First-principles data

| Compound | Space group | Case | Theory | Remark | Magnetic moment [μB per atom] |
|---|---|---|---|---|---|
| Ca2Co2NiGe2 | Pmma, #51 | - | DFT (PBE) | - | 0.0 |
| Mn4GaC2As | P-6m2, #187 | at 1.5 GPa | DFT (r2SCAN) | - | 1.1 |
| MnFeSe2 | P-4m2, #115 | +3% uniaxial strain along [001] | rev-vdW-DF2 | - | 0.8 |
| Fe3RhPt2 | P3m1 | on the lattice of Ru3RhPt2 | DFT (PBEsol) | - | 1.4 |
| FePd5Sb | P4/mmm, #123 | -0.75% uniaxial strain along [110] | HSEsol | - | 0.0 |
| MoFeIr2 | Pmmm, #47 | - | TM | not the ground state | 0.6 |
| Mn2GeSe4 | I-42m, #121 | -2.4% uniaxial strain along [001] | HLE16 | - | 0.0 |
| HfNi7 | P-6m2, #187 | +1.2% shear strain between [1-100] and [0001] | vdW-DF2 | - | 0.1 |
| Fe4Pt3Mn | C2/m, #12 | - | hybrid DFT (HSE06) | - | 2.2 |
| gillespite-type SrCrSi4O10 | - | - | HISS | - | 0.2 |
| Cs2CrClBr5 | I4mm | +1.2% biaxial strain in the (001) plane | SOGGA | - | 0.2 |
| WCrSi3C5 | P3m1, #156 | - | DFT (r2SCAN) | - | 0.2 |
| Ba3Tb2O5Cl2 | I4/mmm | -1.2% biaxial strain in the (110) plane | DFT (r2SCAN) | - | 1.0 |
| Ce2CoRuSi2 | P-4m2, #115 | - | mBEEF | - | 0.3 |
| Mn4Co3Ni | Amm2 | on the lattice of Ti4Co3Ni | hybrid DFT (HSE06) | - | 2.6 |
| Co3Pd4Ni | Pmm2, #25 | -1% uniaxial strain along [010] | HSE12s | - | 1.1 |
| TaVO4 | Pmc21, #26 | - | DFT (PBEsol) | - | 0.3 |
| Ti3Co13 | P-6m2, #187 | - | DFT (PBEsol) | - | 0.9 |
| ZrMn4In | F-43m, #216 | spins tetrahedral | HSEsol | - | 0.0 |
| Ag3CuRu2 | Amm2, #38 | -0.75% biaxial strain in the (001) plane | DFT (PBEsol) | - | 0.0 |
| CoCu7 | P-6m2 | - | DFT (r2SCAN) | - | 0.3 |
| MgVO3 | Cmcm, #63 | -3% biaxial strain in the (010) plane, other dimensions held | hybrid DFT (HSE06) | - | 0.2 |
| MnCu2 | Cmcm, #63 | - | AM05 | - | 1.3 |
| Ti4NbCo5 | P4/mmm, #123 | at 8 GPa | DFT (PBEsol) | doubtful | 0.2 |
| MoFe2Pt3 | P4/mmm, #123 | - | BLYP | - | 1.1 |
| Mn3Fe4Co | P2/m, #10 | - | DFT (r2SCAN) | doubtful | 1.8 |
| α-NiMoO4 | C2/m | +0.8% biaxial strain in the (001) plane | DFT (PBEsol) | - | 0.3 |
| ordered CrTa0.5Nb0.5C2 | R3m, #160 | R3m order with 30% unlike pairs | DFT (PBEsol) | - | 0.3 |
| Pt2FePd | Imm2, #44 | on the lattice of Pt2FeCo | hybrid DFT (HSE06) | - | 1.1 |
| Fe2Se3 | R-3, #148 | spins ferromagnetic | hybrid DFT (HSE06) | - | 0.6 |
| ErZrCo2 | Fm-3m, #225 | +3% biaxial strain in the (110) plane, other dimensions held | DFT (r2SCAN) | - | 1.1 |
| NpP | P-6m2, #187 | - | r²SCAN-L | - | 2.0 |